Calculated properties

[PBEsol] NiCo2S4 in I41/amd: DOS within ~0.4 eV of EF = 0.515 states/eV per atom
[PBE] Hf2Ta2CN3 in P-6m2, #187: DOS within ~0.4 eV of EF = 0.310 states/eV per atom
[PBEsol] FeCoB in Fmmm: a = 4.130 Å, lattice constant b = 6.944 Å, lattice constant c = 7.128 Å, density ρ = 8.161 g/cm³, mean NN distance = 2.105 Å, minimum atomic pair distance r_min = 2.065 Å
[PBEsol] MgSiN2(11-20) surface in R3m, #160, film thickness 4.6 Å: mean NN distance = 1.761 Å, extent of the slab's atomic coordinates along the surface normal = 3.520 Å, minimum atomic pair distance r_min = 1.631 Å
[PBEsol] cubic ZnTe(110) surface, film thickness 6.4 Å: E_vac − E_CBM = 3.77 eV; vs expt.: ZnTe (cubic, F-43m): electron affinity 3.53 eV (298 K)
[PET-OMAD-S+D3(BJ) (machine-learned potential)] CsRbAgSbCl6 in F-43m: ΘD (elastic) = 188.8 K
[PBE] ordered SnSe1.25S0.75 in Cm, #8: polycrystalline transverse sound velocity = 2.052 km/s, ΘD (elastic) = 226.4 K
[PBEsol] Zn2PdPt(110) surface in Cmcm, #63, film thickness 10.4 Å: work function Φ = 4.83 eV